First-principles data

rhombohedral AlPd6Sr2As (space group R-3m) / r²SCAN / real part of the relative permittivity at 633 nm 0.03 / absorptive part ε_2 of the complex permittivity for 633 nm light 16